BaSrY2O5 (space group P-1), P-1 order with 0% unlike pairs
functional: SevenNet-l3i5+D3(BJ) (machine-learned potential)
energy relative to the Cm order: -5.998 meV/atom